Calculated properties

- RhF₆(g) + 3 Zn(C₂H₅)₂(g) → Rh(s) + 3 ZnF₂(g) + 3 C₂H₄(g) + 3 C₂H₆(g): optB88-vdW//rev-vdW-DF2 (remark: this method missed its lab check, putting depositions too far uphill) reaction energy from total electronic energies -8.05 eV, Gibbs free energy change at 200 °C for gaseous reactants and products each at 1 bar -11.38 eV, Gibbs free energy change at 300 °C for gaseous reactants and products each at 1 bar -12.04 eV, Gibbs free energy change at 400 °C for gaseous reactants and products each at 1 bar -12.68 eV
- reaction Ni(acac)2(g) + Si2H6(g) → Ni(s) + 2 SiH3OC(CH3)(CHC(CH3)(O))(g), acac: acetylacetonate: RPBE//rev-vdW-DF2 (remark: this method missed its lab check, putting depositions too far uphill) reaction energy from total electronic energies -0.56 eV, Gibbs free energy change at 200 °C for gaseous reactants and products each at 1 bar -0.61 eV, Gibbs free energy change at 300 °C for gaseous reactants and products each at 1 bar -0.63 eV, Gibbs free energy change at 400 °C for gaseous reactants and products each at 1 bar -0.65 eV
- reaction 5 MoO2Cl2(g) + 31/2 SiH3N(CH3)2(g) → Mo5Si3(s) + 5/2 SiCl4(g) + 31/2 CH3NCH2(g) + 10 SiO(g) + 31 H2(g): r2SCAN+rVV10//rev-vdW-DF2 (remark: this method missed its lab check, putting depositions too far uphill) reaction energy from total electronic energies 32.35 eV, Gibbs free energy change at 200 °C for gaseous reactants and products each at 1 bar 5.39 eV, Gibbs free energy change at 300 °C for gaseous reactants and products each at 1 bar 0.60 eV, Gibbs free energy change at 400 °C for gaseous reactants and products each at 1 bar -4.22 eV
- reaction 2 Ni(iPr-dad)2(g) + 3 [Al(CH3)2Cl]2(g) → Ni2Al3(s) + 3/2 AlCl3(g) + 3/2 AlCl(g) + 12 CH3CCH(g) + 8 HCN(g) + 22 H2(g), iPr-dad: 1,4-diisopropyl-1,4-diazabutadiene: optB88-vdW//rev-vdW-DF2 (remark: this method missed its lab check, putting depositions too far uphill) reaction energy from total electronic energies 47.75 eV, Gibbs free energy change at 200 °C for gaseous reactants and products each at 1 bar 14.34 eV, Gibbs free energy change at 300 °C for gaseous reactants and products each at 1 bar 8.61 eV, Gibbs free energy change at 400 °C for gaseous reactants and products each at 1 bar 2.87 eV
- the reaction Ru(Me-amd)2(CO)2(g) + 1/3 O3(g) → Ru(s) + 2 CH3NC(CH3)NCH2(g) + 2 CO(g) + H2O(g), Me-amd: N,N'-dimethylacetamidinate: optB88-vdW//rev-vdW-DF2 (remark: this method missed its lab check, putting depositions too far uphill) reaction energy from total electronic energies 1.80 eV, Gibbs free energy change at 200 °C for gaseous reactants and products each at 1 bar -1.15 eV, Gibbs free energy change at 300 °C for gaseous reactants and products each at 1 bar -1.70 eV, Gibbs free energy change at 400 °C for gaseous reactants and products each at 1 bar -2.25 eV
- reaction Cu(hfac)(vtms)(g) + 1/2 N2H4(g) → Cu(s) + Hhfac(g) + vtms(g) + 1/2 NHNH(g), Hhfac: hexafluoroacetylacetone (enol), hfac: hexafluoroacetylacetonate, vtms: vinyltrimethylsilane, SiC5H12: RPBE//rev-vdW-DF2 (remark: this method missed its lab check, putting depositions too far uphill) reaction energy from total electronic energies 0.51 eV, Gibbs free energy change at 200 °C for gaseous reactants and products each at 1 bar -0.46 eV, Gibbs free energy change at 300 °C for gaseous reactants and products each at 1 bar -0.64 eV, Gibbs free energy change at 400 °C for gaseous reactants and products each at 1 bar -0.81 eV
- reaction CoCp(CO)2(g) + 5/14 (CH3)3CNH2(g) → Co(s) + 15/14 CpH(g) + 5/14 CH3C(CH2)NH2(g) + 2 CO(g): optB88-vdW//rev-vdW-DF2 (remark: this method missed its lab check, putting depositions too far uphill) reaction energy from total electronic energies 2.32 eV, Gibbs free energy change at 200 °C for gaseous reactants and products each at 1 bar 0.66 eV, Gibbs free energy change at 300 °C for gaseous reactants and products each at 1 bar 0.35 eV, Gibbs free energy change at 400 °C for gaseous reactants and products each at 1 bar 0.05 eV